DFT results

- Ca-substituted ZnO in the layered hexagonal phase, kept flat, with Ca at 8.33% cation-site occupancy, in-plane cell vectors of the wurtzite phase's (0001) plane scaled by 0% biaxial strain, one special quasi-random Zn44Ca4O48 cell: HSE06 on r²SCAN+rVV10 geometries (remark: not checked against measurements) relative energy (wurtzite film = 0) 252.4 meV per formula unit
- cubic GaP, Te–vacancy complex (Te_P–Vac_P), charge +2, atom: P with 4 Ga at 2.31 to 2.39 Å, 3.8 Å from the defect: r²SCAN ΔSCF (remark: such values missed their lab check, which had only other elements; one k-point can split like atoms by about 0.3 eV) P 2p core-level shift relative to the perfect crystal 0.76 eV, initial-state contribution to the P 2p core-level shift relative to the perfect crystal 0.79 eV, screening contribution to the P 2p binding-energy shift with respect to the pristine crystal -0.03 eV
- Se vacancy near the interface of a-Al2O3 on single-layer WSe2, interface 2, 1.5 Å into the single-layer WSe2, bonded to 3 W: HISS (remark: one site in one model; the same calculation in HSE06 missed its lab check) CTL (0/-1) referenced to the VBM of single-layer WSe2 1.09 eV
- one Nb atom on free-standing monolayer 1H-WSe2 with a vacancy of one W and all its six Se neighbours, at the transition state for passing through: r²SCAN+rVV10 (remark: the top is a crossing of two electronic states) sheet distortion energy (E_dist) 1.30 eV
- a free-standing (111) film of 6 cation layers cut from monoclinic (P21/c) HfO2, bare, doped with 1 Ti for Hf per 49 Å² cell, dopants in the outermost cation layer: r²SCAN on r²SCAN+rVV10 geometries (remark: not checked against measurements) energy of solution of rutile TiO2 with formation of monoclinic HfO2 -0.017 eV per Ti, doping-induced shift of the dopant-side vacuum level relative to the far-side vacuum level 0.26 eV
- Ge at the coincidence interface of Cu(111) with two sheets of graphene, one solute atom per 0.66 nm², matched at 12:13 surface cells, rotated by 16.1°, graphene strained by -1.5% and -1.5%: rev-vdW-DF2 (remark: not checked against measurements; an idealized interface, with no sites tried inside the graphene) ΔE_seg for the most stable segregation site, bulk Cu substitutional reference (negative = attractive) -0.64 eV
- am-In2O3, O atom (bonded to 4 In; 3.43 Å from the defect) at an O vacancy with one H 3.8 Å away (charge -1; as H on metal; the missing O was bonded to 3 In; the metals nearest to the vacant site are In at 1.8 Å, In at 1.9 Å, In at 2.2 Å, In at 3.5 Å and In at 3.5 Å): LAK on r²SCAN geometries (remark: such values missed their lab check; a learned potential made the glass; it may ionize in a larger cell; metals trap two of the electrons, and in HSE06 such forms are almost never as stable as charge +1) ¹⁷O QCC (C_Q) 1.88 MHz
- monoclinic As2Se3, Au substitutional on As, 4e Wyckoff site, 3 Se neighbours, mean distance 2.43 Å: DFT-HSE06 (remark: a lower state may be missing) zero-phonon line energy E_ZPL for capture of an electron by the defect with charge 0 1.22 eV, relaxation energy for electron capture in charge state 0 0.25 eV, average vibrational quantum for electron capture by a centre of charge 0 17 meV, lower limit of the Huang-Rhys parameter for electron capture at q = 0 15.2, classical CC-diagram barrier to nonradiative electron trapping by a defect of charge 0 0.93 eV, emission peak energy for radiative electron capture in charge state 0 0.97 eV